Computed values

With DFT (LDA), we obtain for the (10-10) surface of R8 silicon (H-capped slab of thickness 8.9 Å) an ionisation energy of 4.80 eV.